Simulation summary

AlRhF6 (R-3), +3% uniaxial strain along [1-100], other dimensions held; r2SCAN; avg. NN distance r<sub>NN</sub>: 1.832 angstrom; distance from fluorine to the closest atom in its first coordination shell: 1.806 angstrom; longest F bond length in the first coordination shell: 1.993 angstrom